## Nb2S2SeTe (P3m1), P3m1 order with 27% unlike pairs
DFT-PBEsol results
remark: doubtful: it includes the strain energy of another functional's geometry
ΔE relative to the P3m1 ordered structure (23% unlike pairs): -6.043 meV per atom